Simulation summary

Rh6Sn4B (P6_3/mmc, No. 194), r²SCAN geometry by LAK + Boltzmann transport with a constant mean free path (remark: not checked against measurements) → transverse ordinary magnetoresistance Δρ/ρ0 (three-axis mean, B × mean free path = 100 T·nm) 1.1 %, transverse ordinary magnetoresistance Δρ/ρ0 (three-axis mean, B × mean free path = 1000 T·nm) 43 %, orbital Δρ/ρ (B ∥ I, three-axis average, Bℓ = 100 T nm) 0.41 %, orbital Δρ/ρ (B ∥ I, three-axis average, Bℓ = 1000 T nm) 14 %
a-Si3N4 with 4.3 NH2/nm² and 4.3 NH/nm², reaction N-H* + MoO2Cl2 → N-MoO2Cl* + HCl at a full inhibitor layer of 2,2,6,6-tetramethyl-3,5-heptanedione (enol) (bound by Hthd + NH2* → C11H19O2* + NH3; 1.7 per nm²), less one molecule per cell,, 1.16 nm² periodic slab model by optB88-vdW//r2SCAN+rVV10 (remark: not checked against measurements; its edge-sharing tetrahedra may be unusually reactive; one patch of a glass that a learned potential made; the reference layer relaxed to a lower form; the slab has a lower form) → apparent activation energy relative to the separated reactants -0.14 eV, transition-state energy relative to the adsorbed state 1.05 eV, reaction energy from the separated reactants to the adsorbed products -0.50 eV, reaction energy from the separated reactants to the separated products -0.06 eV
copper (Fm-3m, No. 225), random distribution of Al on the Cu sublattice, 12.0 for every 100 atomic sites of the perfect crystal by GGA-PBEsol → root-mean-square displacement of atoms from their ideal lattice positions 0.05 angstrom, largest principal strain against the perfect crystal at equal volume (in any cell, uncertain by up to 2 points) 0.7 %
a-Al2O3 slab with 7.2 surface OH per nm², MoOCl4 adsorbed on a full inhibitor layer of ethanol (bound by EtOH + OH* → C2H5O* + H2O; 5.4 per nm²), 1.11 nm² periodic slab model by transition-state theory on r2SCAN+rVV10 (remark: not checked against measurements; one patch of a glass that a learned potential made; the slab has a lower form; with estimated vibrations) → common logarithm of k_des in s⁻¹ for the molecularly adsorbed species leaving intact at 250 °C 13.0
amorphous Si40C44H60 (SiC:H, [H] = 42 at.%), reaction Si-H + H2O → Si-OH + H2 of one molecule with one Si-H bond, attack at Si with bonds of 1.49 Å to H and 1.86, 1.90 and 1.92 Å to C, leaving H attached to 1 Si, at one 1.49 Å bond selected for a low-energy TS by rev-vdW-DF2 on r2SCAN+rVV10 geometries (remark: barely checked against measurements; the glass is a bond-switching model; probably about 0.2 eV too low, to judge by coupled cluster on molecules) → ETS (vs. free gas + empty glass) 1.24 eV, reaction barrier measured from the molecule's most stable state beside the bond 1.60 eV
XeF2/H/Si0.5Ge0.5(100)-(2×1) with 1 ML H, i.e. one H per surface dimer atom, not dissociated, surface concentration 0.82E14 cm-2 by r2SCAN+rVV10 (remark: one random arrangement of the alloy; at best metastable, as a reacted form is lower in r2SCAN+rVV10) → minimum non-bonding separation of adsorbate F from surface Ge 3.06 angstrom, largest-magnitude change in Xe-F bond length on adsorption (signed) 0.024 angstrom
c-boron nitride, Si_i by r2SCAN with HSE06 band edges (remark: a lower state may be missing; the guest may have taken a host atom's site; an unsure finite-size correction; the host's gap may be too narrow) → (+4/+2) thermodynamic transition level above the valence band edge 1.00 eV, (+4/+2) thermodynamic transition level below the conduction band edge 4.79 eV, (+2/0) thermodynamic transition level above the valence band edge 2.98 eV, (+2/0) thermodynamic transition level below the conduction band edge 2.81 eV
4H-silicon carbide (P6_3mc, No. 186), O_i-F_i complex, 4H polytype, charge 0, spin 1/2, about Cs symmetry, nucleus: Si with 4 C at 1.85 to 1.89 Å, 1.85 Å from the atom with the most spin, mean of 2 alike by r2SCAN on HSE06 geometries (remark: this charge is never the stable one; the isotropic part lacks core polarization) → ²⁹Si isotropic hyperfine coupling constant 11.7 MHz, anisotropic part b of the silicon-29 hyperfine interaction (where A∥ = a + 2b) -1.00 MHz
fluorine-on-oxygen substitutional defect in InGaZnO4 (amorphous), EF at CBM, vs. ½F2 and ½O2, original O-site coordination: 1 Ga (1.83 Å) + 3 In (2.11, 2.18, 2.27 Å) by HISS (remark: a learned potential made the glass; not checked against measurements; one site in one model; includes a lasting rearrangement of the glass) → ΔEf (charge -1) 0.91 eV
SiHBr3_ads → SiHBr2_ads + Br_ads on silicon-terminated Mo3Si(110) by r2SCAN+rVV10//rev-vdW-DF2 (remark: the same calculation in rev-vdW-DF2 missed its lab check; it probably has a faster way to split; DFT didn't follow the whole path) → forward barrier Ea,fwd, referenced to the adsorbed reactant 0.03 eV, ETS relative to the gas-phase reactant -0.61 eV
tetragonal (P42/nmc) Hf0.5Zr0.5O2 with Ce on 6.25% of the cation sites, clamped to the polar phase's (111) plane at 0% biaxial strain, in its own lowest orientation, one quasi-random Hf15Zr15Ce2O64 cell by r2SCAN+rVV10 → average Bader charge per Ce atom 2.42 e, average Bader charge per Hf atom 2.74 e, average Bader charge per Zr atom 2.70 e, average Bader charge per O atom -1.35 e
silicon, F_i-V_Si complex, charge state +1 by r²SCAN (remark: such values missed their lab check; one k-point can split like atoms by about 0.3 eV; the frozen core may make Si's shifts 10 to 20% too large) → average change in silicon 2p binding energy from its perfect-crystal value for 2 atoms 4.0 Å from the defect center (initial-state approximation) 0.24 eV, initial-state ΔEB(Si 2p) w.r.t. perfect crystal (avg. of 2 atoms at r = 4.2 Å from defect center, lower-valued of 2 site types at this r) 0.28 eV, Si 2p BE(defective) − BE(pristine), initial state only, single atom, higher-valued of 2 kinds of site at 4.2 Å from the defect centre 0.42 eV
a 6-atom Al cluster on bare cubic TaN(100), distorted, lowest heaped or upright form by GGA-PBEsol (remark: a soft, vacancy-free slab, unlike the real crystal) → minimum Al–Al distance within the cluster 2.55 angstrom, shortest interatomic distance to N in the surface 1.97 angstrom, Σq_Bader over the cluster atoms 2.49 e, μ_spin(cluster), Hirshfeld 0.0 μB, adhesion energy of the cluster to the support, without cluster relaxation energy (positive = attractive) 10.83 eV
CaAgBi (P6_3/mmc, No. 194), r²SCAN geometry by HSE (remark: without dispersion, so weakly bound layers or chains may lie too far apart; its Fermi surface is small, so slight doping could change this greatly) → (ρ₀λ)_a, constant mean free path 1380 ×10⁻¹⁶ Ω m², ρ₀λ product along c (constant mean free path approximation) 4120 ×10⁻¹⁶ Ω m², ρλ (constant λ, from direction-averaged σ) 1770 ×10⁻¹⁶ Ω m²
SiMe3(NMe2) adsorbed on chlorinated monoclinic HfO2(-111), with 2.3 terminal Cl and 6.9 bridging Cl per nm², not dissociated, surface concentration 0.76E14 cm-2 by r2SCAN+rVV10 → minimum non-bonding separation of adsorbate H from surface Cl 2.82 angstrom, largest-magnitude change in Si-N bond length on adsorption (signed) 0.014 angstrom
reaction Fe(CO)3(NH3)(g) + e⁻ → Fe(CO)2(NH3)(g) + CO⁺(g) + 2e⁻ by PBE0-D3(BJ)//ωB97X-D3(BJ) (remark: not checked against measurements) → thermochemical threshold Eth(0 K) 15.55 eV
adsorbate-free TiN(100), reaction SiMe3(NMe2) → SiMe3* + NMe2* (dissociative adsorption), 1.16 nm² simulation cell by r2SCAN+rVV10 (remark: this method missed its lab check on barriers; a lower path may exist) → TS energy vs. separated reactants 0.04 eV, activation energy for the back reaction 0.61 eV
the reaction C2H6* → C2H5* + H* on Ni-terminated δ-Ni2Si(100) (axes b < a < c) by harmonic transition-state theory on RPBE//rev-vdW-DF2 → log10 of the forward rate constant in s⁻¹ at 200 °C 3.8, log10 of the forward rate constant in s⁻¹ at 300 °C 5.3, log10 of the forward rate constant in s⁻¹ at 400 °C 6.4, log₁₀(k_−1/s⁻¹), reverse step, per site with θ = 1 for each reacting adsorbate, T = 300 °C 10.4, log10 γ at 300 °C, γ = reaction probability per gas-surface collision -10.4
Ir monovacancy on the Si termination of MnP-type IrSi(011), unreconstructed surface, lowest-energy termination by PBEsol + transition-state theory with r2SCAN vibrations (remark: the same calculation in r2SCAN missed its lab check on pure metals' adatoms; the perfect crystal would probably distort at 0 K; a lower path may exist; the crystal distorts easily, so it may depend on the cell; may not be converged with the cell's size) → base-10 logarithm of the surface mass-transport coefficient δD in cm³ s⁻¹ across [100] at 100 °C, stoichiometric material -64.5, base-10 logarithm of the surface mass-transport coefficient δD in cm³ s⁻¹ across [100] at 300 °C, stoichiometric material -44.8, base-10 logarithm of the surface mass-transport coefficient δD in cm³ s⁻¹ across [100] at 400 °C, stoichiometric material -39.4
wurtzite GaN with Ca on 8.33% of the cation sites and Ge on 8.33% of the cation sites, stress-free, one quasi-random Ga40Ca4Ge4N48 cell, uniform polarization reversal through the layered hexagonal structure by r²SCAN (remark: not checked against measurements) → polarization reversal barrier 430.8 meV per formula unit, E_reversed − E_initial (dopants fixed in place) 2.8 meV per formula unit, Ps along c (ΔP/2) 130.2 μC cm⁻²
reactant-side complex (gas-phase ligand exchange, Al(CH3)2Cl + BH3 → AlH(CH3)2 + BH2Cl), multiplicity: singlet by r2SCAN-D4//ωB97X-D3(BJ) (remark: not checked against measurements) → enthalpy minus the summed enthalpies of the isolated reactants, all at 298 K -137.1 kJ/mol
HfZrO4 (P-1), W on Hf's site, an ordered alloy by HSE → highest stable defect charge state 2 e
the second intermediate in the aqueous cleavage of the Si-Si bond of Si(OH)F-Si on an edge of a ten-atom cage cut from silicon and capped with H, as on a (100) face (a cluster model of silicon) by F⁻, 3 further explicit waters, etchant at 1 mol/L, associative path; at this point: with the bond broken and a new group on the center by ωB97M-V/SMD//B3LYP-D4 → IAO-derived charge of the silicon center 1.65 e, leaving Si atom charge (IAO) -0.39 e
gaseous BiBr2, name: bismuth dibromide by ωB97M-V without VV10//ωB97X-D3(BJ) → dipole moment μ 3.27 D
reaction Mo((CH3)3CN)2(N(CH3)2)2(NH)* + H* → Mo((CH3)3CN)2(N(CH3)2)(NH)* + HN(CH3)2* on Mo/N-terminated β-Mo2N(001) by optB88-vdW//rev-vdW-DF2 (remark: this method puts whole depositions too far uphill; the program warned about an electronic state) → reaction energy with each species adsorbed separately -1.51 eV
the aqueous cleavage of the Si-N bond of Si(NH2)3-NHSi(OH)3 (a cluster model of silicon nitride) by OH⁻, 3 further explicit waters, etchant at 1 mol/L, associative path by ωB97M-V/C-PCM//B3LYP-D4 (remark: this method missed its lab check) → free energy ΔG of the fourth reaction intermediate referenced to infinitely separated reactants (adduct, 25 °C) 21.3 kJ/mol, ΔG of TS5 (Si–N cleavage) vs. separated reactants at 25 °C 16.6 kJ/mol, ΔGPC relative to isolated reactants (T = 25 °C) -48.9 kJ/mol
encounter complex of CuCl and SiCl2 preceding the gas-phase insertion that yields Cu(SiCl3), multiplicity: singlet by r2SCAN-D4//ωB97X-D3(BJ) (remark: not checked against measurements) → enthalpy minus the summed enthalpies of the isolated reactants, all at 298 K -195.9 kJ/mol
reaction CN* → C* + N* on Si-terminated MnP-type RhSi(011) (axes b < a < c) by RPBE//rev-vdW-DF2 (remark: not checked against measurements) → reaction energy with each species adsorbed separately 2.25 eV
the Σ13 (320)[001] symmetric tilt grain boundary in bcc W by r²SCAN (remark: not checked against measurements) → work of separation 5.23 J/m2
bare C54-TiSi2(001), reaction SiMe3(NMe2) → C5H14NSi* + H* (by C-H scission; SiMe3(NMe2) = (dimethylamino)trimethylsilane), 1.57 nm² cell, gas at 10 Pa by transition-state theory on r2SCAN+rVV10 (remark: this method missed its lab check on sticking probabilities; includes a rearrangement of the surface; the slab has a lower form) → Ea(from adsorbed state, 250 °C) in the Arrhenius rate law 0.81 eV, log10 of the prefactor of the reaction from the adsorbed state in s⁻¹ at 250 °C 12.5, log10 of the forward rate constant from the adsorbed state (s⁻¹) at 250 °C 4.7
gas-phase reaction WCl5 + SiH3NHSiH3 → W(N(SiH3)2)Cl4 + HCl, second reactant: a molecular model of an imide bridge; surface modeled: silicon nitride by PW6B95-D3(BJ)//ωB97X-D3(BJ) (ωB97X-V for some structures) (remark: not checked against measurements; strong spin-orbit coupling is left out) → activation enthalpy at 298 K relative to the separated reactants on the doublet surface 19.7 kJ/mol
solute SiF3-OB(OH)2 in liquid H2O, pre-attack state, target bond denoted by the dash by ωB97M-V/SMD//B3LYP-D4 → Si-O WBO (bond to leaving group) 0.75, IAO-derived charge of the silicon center 2.17 e, leaving O atom charge (IAO) -0.89 e, E_HOMO -12.099 eV, LUMO energy (may be a diffuse state) 0.491 eV